{"formula": "C2O4Pb", "sg": "C2/c", "case": "+1.6% (010) biaxial strain", "xc": "HSE06+BSE", "binding energy of the lowest direct exciton [eV]": 1.621, "refractive index at 589 nm with excitons": 2.069}
{"formula": "Y2SeO6", "sg": "I-42m", "case": "-1% biaxial strain in the (110) plane", "xc": "HSE06+BSE", "binding energy of the lowest direct exciton [eV]": 1.375, "refractive index at 589 nm with excitons": 1.975}